DFT results

formula & functional & remark & result \\
\hline
amorphous Si47C30N17H6 at 2.497 g/cm³ & r2SCAN+rVV10 & a learned potential made the glass & harmonic specific heat at 500 K 1.03 J g⁻¹ K⁻¹; harmonic specific heat at 600 K 1.09 J g⁻¹ K⁻¹ \\
amorphous SiB$_{2.727}$C$_{3.182}$N$_{2.182}$ (density 2.765 g/cm³) & r2SCAN+rVV10 & a learned potential made the glass & harmonic specific heat at 100 K 0.139 J g⁻¹ K⁻¹; harmonic specific heat at 150 K 0.302 J g⁻¹ K⁻¹; harmonic specific heat at 200 K 0.476 J g⁻¹ K⁻¹; harmonic specific heat at 250 K 0.644 J g⁻¹ K⁻¹; harmonic specific heat at 300 K 0.798 J g⁻¹ K⁻¹; harmonic specific heat at 400 K 1.05 J g⁻¹ K⁻¹ \\
amorphous hafnium silicon yttrium oxide (Hf$_{0.65}$Si$_{0.22}$Y$_{0.13}$O$_{1.935}$) & r2SCAN+rVV10 & a learned potential made the glass & harmonic specific heat at 100 K 0.134 J g⁻¹ K⁻¹; harmonic specific heat at 150 K 0.200 J g⁻¹ K⁻¹; harmonic specific heat at 200 K 0.252 J g⁻¹ K⁻¹; harmonic specific heat at 250 K 0.292 J g⁻¹ K⁻¹; harmonic specific heat at 300 K 0.322 J g⁻¹ K⁻¹; harmonic specific heat at 400 K 0.363 J g⁻¹ K⁻¹ \\
amorphous Ni-Hf-N-Co (16 at.% Hf, 10 at.% N and 9 at.% Co, balance Ni) & r²SCAN & a learned potential made the glass & harmonic specific heat at 100 K 0.187 J g⁻¹ K⁻¹; harmonic specific heat at 150 K 0.245 J g⁻¹ K⁻¹; harmonic specific heat at 200 K 0.276 J g⁻¹ K⁻¹; harmonic specific heat at 250 K 0.294 J g⁻¹ K⁻¹; harmonic specific heat at 300 K 0.305 J g⁻¹ K⁻¹; harmonic specific heat at 400 K 0.318 J g⁻¹ K⁻¹ \\
amorphous Ti-Al-Nb (27 at.% Al and 18 at.% Nb, balance Ti) & r²SCAN & a learned potential made the glass; some cells are partly ordered & harmonic specific heat at 500 K 0.479 J g⁻¹ K⁻¹; harmonic specific heat at 600 K 0.484 J g⁻¹ K⁻¹ \\
amorphous Si73H27 at 1.958 g/cm³ & r2SCAN+rVV10 & a learned potential made the glass & harmonic specific heat at 500 K 0.985 J g⁻¹ K⁻¹; harmonic specific heat at 600 K 1.03 J g⁻¹ K⁻¹ \\
amorphous Si$_{28.3}$Mg$_{13.3}$O$_{35}$N$_{23.3}$ & r2SCAN+rVV10 & a learned potential made the glass & harmonic specific heat at 100 K 0.235 J g⁻¹ K⁻¹; harmonic specific heat at 150 K 0.402 J g⁻¹ K⁻¹; harmonic specific heat at 200 K 0.545 J g⁻¹ K⁻¹; harmonic specific heat at 250 K 0.664 J g⁻¹ K⁻¹; harmonic specific heat at 300 K 0.762 J g⁻¹ K⁻¹; harmonic specific heat at 400 K 0.904 J g⁻¹ K⁻¹ \\
amorphous Sb36Te42Se22 & r2SCAN+rVV10 & a learned potential made the glass & harmonic specific heat at 500 K 0.215 J g⁻¹ K⁻¹; harmonic specific heat at 600 K 0.216 J g⁻¹ K⁻¹ \\
amorphous indium germanium tin tungsten oxide (In$_{0.55}$Ge$_{0.21}$Sn$_{0.14}$W$_{0.1}$O$_{1.825}$) & r2SCAN+rVV10 & a learned potential made the glass & harmonic specific heat at 100 K 0.168 J g⁻¹ K⁻¹; harmonic specific heat at 150 K 0.242 J g⁻¹ K⁻¹; harmonic specific heat at 200 K 0.299 J g⁻¹ K⁻¹; harmonic specific heat at 250 K 0.342 J g⁻¹ K⁻¹; harmonic specific heat at 300 K 0.374 J g⁻¹ K⁻¹; harmonic specific heat at 400 K 0.415 J g⁻¹ K⁻¹ \\
amorphous Te-As (24 at.% As, balance Te) & r2SCAN+rVV10 & a learned potential made the glass & harmonic specific heat at 500 K 0.215 J g⁻¹ K⁻¹; harmonic specific heat at 600 K 0.215 J g⁻¹ K⁻¹ \\
amorphous Si$_{27.2}$La$_{10.4}$B$_{2.4}$O$_{33}$N$_{27}$ & r2SCAN+rVV10 & a learned potential made the glass & harmonic specific heat at 100 K 0.185 J g⁻¹ K⁻¹; harmonic specific heat at 150 K 0.284 J g⁻¹ K⁻¹; harmonic specific heat at 200 K 0.368 J g⁻¹ K⁻¹; harmonic specific heat at 250 K 0.439 J g⁻¹ K⁻¹; harmonic specific heat at 300 K 0.497 J g⁻¹ K⁻¹; harmonic specific heat at 400 K 0.583 J g⁻¹ K⁻¹ \\
amorphous Ga-Si-O (cation ratio Ga:Si = 79:21) & r2SCAN+rVV10 & a learned potential made the glass & harmonic specific heat at 100 K 0.213 J g⁻¹ K⁻¹; harmonic specific heat at 150 K 0.321 J g⁻¹ K⁻¹; harmonic specific heat at 200 K 0.407 J g⁻¹ K⁻¹; harmonic specific heat at 250 K 0.475 J g⁻¹ K⁻¹; harmonic specific heat at 300 K 0.527 J g⁻¹ K⁻¹; harmonic specific heat at 400 K 0.599 J g⁻¹ K⁻¹ \\
amorphous zirconium strontium aluminum oxide (Zr$_{0.66}$Sr$_{0.18}$Al$_{0.16}$O$_{1.74}$) & r2SCAN+rVV10 & a learned potential made the glass & harmonic specific heat at 500 K 0.565 J g⁻¹ K⁻¹; harmonic specific heat at 600 K 0.584 J g⁻¹ K⁻¹ \\
amorphous Zr81Ta19 oxide & r2SCAN+rVV10 & a learned potential made the glass & harmonic specific heat at 500 K 0.486 J g⁻¹ K⁻¹; harmonic specific heat at 600 K 0.502 J g⁻¹ K⁻¹ \\
amorphous Sb34As20Se46 & r2SCAN+rVV10 & a learned potential made the glass & harmonic specific heat at 500 K 0.265 J g⁻¹ K⁻¹; harmonic specific heat at 600 K 0.266 J g⁻¹ K⁻¹ \\
amorphous Co63Fe26B11 & r²SCAN & a learned potential made the glass & harmonic specific heat at 500 K 0.452 J g⁻¹ K⁻¹; harmonic specific heat at 600 K 0.458 J g⁻¹ K⁻¹ \\